Computed values

[rev-vdW-DF2] the reaction MoO2I2* → MoO2I* + I* on Mo(110) precovered with 7.1 CH3 per nm², 1.12 nm² cell (remark: the barrier may be too high, as the path starts above the reactants' lowest state; the saddle has no imaginary mode on a rigid slab; DFT didn't follow the whole path): TS Mo···I distance (bond cleavage) = 3.05 Å, Bader charge on the adsorbate in the transition state (net) = -1.90 e, ΔZPE‡ (forward) = 0.00 eV